CHNC* → CH* + CN* on Ru(10-11)
functional: optB88-vdW//rev-vdW-DF2
remark: the same calculation in rev-vdW-DF2 missed its lab check
activation barrier relative to the adsorbed reactant: 0.32 eV